Simulation summary

Within r²SCAN, rhombohedral Fe4NiMgO8 (R3m) ((0001) in-plane biaxial strain of -2.4%) (remark: not the ground state) is found to have a lattice parameter a of 5.828 Å, a lattice parameter c of 14.82 Å, a mass density of 4.963 g cm⁻³, an avg. NN distance rNN of 1.937 Å, a shortest O–neighbor distance in the first coordination shell of 1.891 Å and a longest O bond length in the first coordination shell of 2.063 Å. Within GGA-PBE, Sc2AlN3 (P-3m1) (at 3 GPa) is found to have a lattice parameter a of 3.091 Å, a lattice parameter c of 7.519 Å, a mass density of 4.242 g cm⁻³, an avg. NN distance rNN of 2.164 Å and an Al-site bond length averaged over the 6 nearest neighbours of 2.110 Å.